With DFT (PBEsol), we obtain for the (001) Mo₂W₂Ta₃ surface [P-1, #2] (11.9 Å thick) a surface energy σ of 3.54 J m⁻². Calculations on the (110) Zr₃CAs surface [Cmcm, #63] (10.0 Å thick) with PET-OMAD-S (machine-learned potential) yield a surface energy σ of 2.21 J m⁻². With r2SCAN meta-GGA, we obtain for the (110) Al₄AgNi₃ surface [P4/mmm, #123] (6.1 Å thick) a surface energy σ of 1.54 J m⁻². Calculations on the (110) surface of Mn2CoSn [F-43m] (8.4 Å film) with r2SCAN meta-GGA (remark: doubtful: it includes the strain energy of another functional's geometry) yield a surface energy σ of 0.46 J m⁻².